3C-SiC (F-43m), Na on Si's site, in the growth that favours it most, with chemical potentials relative to the elements of 0 eV for Na and -0.59 eV for Si by r²SCAN with HSE06 band edges (remark: not converged with the cell's size; not checked against measurements) => defect formation energy at the valence band maximum (q = 0) 6.39 eV, defect formation energy at the valence band maximum (q = -1) 8.20 eV, defect formation energy at the valence band maximum (q = -2) 10.39 eV, defect formation energy at mid-gap 6.39 eV
tetragonal ordered Ge0.25Si0.75 (No. 115), La_Si, an ordered alloy, on the 2g site with 2 Si + 2 Ge neighbours at a mean 2.38 Å, in the growth that favours it most, with chemical potentials relative to the elements of -2.26 eV for La and 0 eV for Si by r²SCAN with HSE06 band edges (remark: not converged with the cell's size; the defect may not keep this charge in a larger cell; not checked against measurements) => defect formation energy at the valence band maximum (q = +2) 4.57 eV, defect formation energy at the valence band maximum (q = -2) 6.65 eV